Computed values

r²SCAN+rVV10 run on magnesium-doped tetragonal Hf₀.₅Zr₀.₅O₂ (space group P42/nmc) with Mg on 3.12% of its cation sites and compensating vacancies on 1.56% of its O sites, epitaxially strained to the (111) plane of the polar phase at 0% biaxial strain, in its own lowest-energy orientation, single Zr₁₆Hf₁₅MgO₆₃ SQS finished: mean Born effective charge of Mg = 2.29 e, mean Born effective charge of Hf = 5.26 e, mean Born effective charge of Zr = 5.38 e, mean Born effective charge of O = -2.65 e
r²SCAN+rVV10 run on magnesium-doped HfO₂, monoclinic P21/c polymorph, 3.12% cation-site substitution, 1.56% of O sites vacant as compensation, epitaxially strained to the (111) plane of the polar phase at +1% biaxial strain, in its own lowest-energy orientation, single Hf₃₁MgO₆₃ SQS finished: mean Born effective charge of Mg = 2.28 e, mean Born effective charge of Hf = 5.13 e, mean Born effective charge of O = -2.56 e